Relaxed structures from a DFT study of these cases:
- Cu on In's site with added H near the interface of amorphous HfO2 on amorphous In2O3
- Cu on In's site near the interface of amorphous HfO2 on amorphous In2O3

They can include metastable forms and reference structures, such as a clean host or a free molecule. Learned potentials proposed many of the starting structures, and made any amorphous part.

A periodic cell (Hf40In52O158), relaxed in r2SCAN:
250
Lattice="11 0 0 0 11 0 0 0 26.2338" pbc="T T T"
Hf 5.422 5.566 0.216
Hf 7.689 8.147 0.221
O 5.827 9.495 0.207
O 9.492 7.155 0.272
O 10.906 4.527 0.357
O 1.027 0.821 0.539
O 3.739 6.538 0.486
In 9.795 0.211 0.652
O 7.694 0.849 0.718
In 1.688 5.668 0.715
O 2.648 3.67 0.961
O 2.746 9.688 1.118
In 5.692 0.37 1.372
In 0.685 2.872 1.382
In 4.299 8.342 1.433
O 3.736 1.282 1.558
O 6.365 7.257 1.568
O 8.635 9.362 1.641
O 9.845 1.96 1.902
In 10.694 8.363 1.898
In 7.886 2.892 1.988
O 5.477 4.695 1.998
O 1.464 7.275 2.134
In 2.097 0.17 2.471
O 6.049 2.075 2.586
In 4.154 3.121 2.631
O 0.906 4.731 2.806
O 8.11 4.749 3.098
O 0.186 10.179 3.058
O 5.586 10.192 3.186
O 1.261 1.945 3.28
In 6.27 6.101 3.378
O 4.296 7.509 3.425
In 7.489 9.289 3.355
In 10.082 5.379 3.563
O 9.893 7.47 3.651
In 2.373 6.493 3.803
In 10.191 1.453 3.987
O 8.184 2.062 4.026
O 3.417 4.583 4.094
O 7.049 7.674 4.522
O 2.674 10.59 4.507
In 6.292 1.028 4.577
O 4.238 2.084 4.572
In 1.529 3.607 4.584
O 10.349 3.5 4.823
In 4.275 9.122 4.89
O 7.952 10.567 4.893
In 0.809 9.62 5.036
In 8.038 3.798 5.216
O 6.219 5.185 5.328
O 2.315 8.068 5.295
O 1.162 5.623 5.473
In 8.915 7.616 5.568
O 10.704 0.467 5.744
O 9.103 5.579 5.659
In 4.661 3.785 5.77
In 3.219 0.955 6.12
O 6.537 2.595 6.072
O 5.112 10.834 6.097
O 1.819 2.605 6.392
O 10.446 8.836 6.444
In 8.972 10.492 6.707
In 10.684 4.786 6.822
O 4.723 8.236 6.82
In 5.849 6.53 6.922
In 2.437 6.706 6.946
O 4.03 5.314 7.146
O 7.759 8.488 7.158
O 4.18 2.446 7.513
In 0.353 1.563 7.565
O 9.899 3.051 7.671
O 1.952 10.97 7.655
In 5.917 9.725 7.855
O 7.49 0.346 8.016
In 6.105 1.874 8.029
O 1.366 5.066 8.152
O 9.537 5.824 8.435
O 1.611 7.712 8.49
O 10.117 10.98 8.5
In 2.919 3.774 8.552
In 0.555 9.437 8.56
O 7.076 3.479 8.832
O 6.457 6.527 8.911
In 8.341 7.537 8.978
O 4.869 0.188 9.194
O 1.566 2.23 9.372
In 9.051 3.876 9.434
In 2.764 0.473 9.623
In 0.391 6.329 9.562
O 10.162 8.263 9.694
O 7.044 9.353 9.696
In 8.524 0.117 9.987
O 4.155 4.229 10.141
In 6.107 4.802 10.075
O 4.074 8.301 10.383
O 1.424 10.086 10.462
O 9.501 1.987 10.616
O 10.635 4.65 10.623
O 3.242 7.139 10.863
In 6.043 7.993 10.997
In 0.468 2.791 11.114
O 8.063 7.281 11.204
In 5.291 0.112 11.29
O 7.799 4.3 11.33
O 3.514 1.055 11.533
O 0.721 6.963 11.578
O 7.158 0.91 11.663
O 5.733 6.077 11.821
In 9.89 8.14 11.807
In 2.047 8.617 11.756
O 9.176 10.148 11.845
O 1.976 4.142 11.97
In 3.75 5.287 11.969
In 8.336 2.576 12.386
O 5.873 9.495 12.502
In 7.762 5.853 12.734
O 0.928 1.511 12.807
In 0.273 5.328 12.861
In 2.951 2.366 13.094
O 4.584 3.626 13.126
O 10.188 3.564 13.064
In 10.606 10.92 13.185
O 0.31 8.996 13.295
In 7.566 10.365 13.298
O 9.587 6.739 13.421
O 3.2 9.032 13.423
O 9.178 1.286 13.949
O 7.101 2.949 14.104
O 3.814 6.042 14.087
O 1.567 3.737 14.451
O 3.672 0.961 14.588
O 6.919 5.496 14.56
Hf 0.067 2.506 14.663
O 8.833 9.223 14.667
In 2.255 10.381 14.729
Hf 5.484 4.024 14.828
O 0.79 6.282 14.76
Hf 4.254 7.944 14.776
O 6.914 0.192 15.136
Hf 10.493 7.879 15.129
O 6.144 7.985 15.079
O 0.512 0.437 15.185
Hf 2.423 5.335 15.528
Hf 7.948 2.03 15.688
O 9.578 3.438 15.701
O 1.264 8.77 15.715
O 3.632 3.706 15.947
O 3.857 9.636 16.099
Hf 4.907 0.53 16.201
O 9.178 6.377 16.217
O 5.912 2.46 16.302
Hf 7.113 6.678 16.283
O 3.355 7.052 16.384
Hf 8.162 9.932 16.507
O 9.21 0.677 16.63
O 0.862 2.388 16.681
O 5.683 5.245 16.67
O 9.951 8.944 16.95
Hf 9.342 4.637 17.306
O 1.805 4.943 17.403
O 7.271 8.334 17.438
Hf 2.32 8.469 17.407
Hf 0.129 0.712 17.452
O 8 3.111 17.55
O 6.323 10.776 17.476
O 3.58 1.006 17.599
Hf 2.593 3.006 17.662
Hf 6.233 3.92 18.03
O 0.792 7.343 18.107
O 1.344 10.21 18.064
O 7.628 5.552 18.224
O 4.425 3.268 18.574
O 10.614 4.388 18.764
O 8.554 10.097 18.804
O 10.063 1.48 19.034
O 1.502 1.565 18.992
Hf 10.216 8.55 18.972
Hf 6.555 9.604 19.072
O 3.229 8.955 19.218
Hf 2.926 0.055 19.439
Hf 1.267 5.716 19.35
O 5.828 7.803 19.49
O 2.145 3.789 19.634
O 3.195 6.17 19.616
O 9.028 7.221 19.795
O 4.98 10.69 19.878
Hf 0.229 2.856 20.129
O 6.122 4.423 20.079
Hf 7.143 6.356 20.206
Hf 8.941 0.483 20.417
O 10.544 9.924 20.388
Hf 4.105 3.582 20.534
O 7.217 1.73 20.569
O 0.468 7.448 20.577
Hf 4.039 7.572 20.595
O 3.649 1.618 20.811
O 7.201 10.175 21.008
O 0.31 4.881 21.142
O 8.457 5.082 21.243
O 1.978 10.636 21.25
O 9.583 2.412 21.321
Hf 5.647 0.704 21.531
O 5.488 6.545 21.572
Hf 7.477 3.42 21.8
Hf 9.892 6.497 21.832
Hf 0.885 9.034 21.834
O 1.092 2.408 21.972
O 3.211 4.657 21.955
O 7.823 7.529 21.95
O 5.394 2.782 22.122
O 2.773 7.942 22.119
O 9.273 0.085 22.38
O 10.009 8.48 22.657
O 4.263 10.854 22.708
Hf 2.499 1.018 22.816
Hf 8.025 9.503 22.869
Hf 1.322 4.406 22.991
O 6.499 4.703 23.188
O 0.589 6.403 23.185
Hf 10.233 1.716 23.275
Hf 6.585 6.715 23.408
O 6.775 0.246 23.476
O 8.222 2.706 23.482
Hf 4.459 4.354 23.592
O 6.149 8.752 23.598
O 0.815 0.502 23.773
O 3.004 2.777 23.787
O 9.122 6.236 23.852
O 1.161 8.947 23.889
O 10.748 3.603 23.952
O 4.654 6.351 24.113
Hf 2.642 7.244 24.128
O 2.522 5.176 24.433
Hf 5.033 10.249 24.53
Hf 10.443 7.823 24.714
O 3.138 0.403 24.838
O 8.546 8.966 24.78
O 3.52 8.886 24.949
O 9.368 1.062 25.01
Hf 7.43 1.715 25.086
In 9.359 4.675 25.252
O 6.938 6.501 25.442
O 5.473 1.11 25.528
O 4.948 3.858 25.494
O 1.208 7.227 25.621
Hf 1.764 10.108 25.571
In 3.522 2.231 25.856
O 7.843 3.517 26.13
O 10.859 9.469 26.215
